Simulation summary

Calculations on hcp Ta (P63/mmc) with PBEsol yield a lowest zone-centre optic mode frequency (negative when imaginary) of -66.35 cm⁻¹.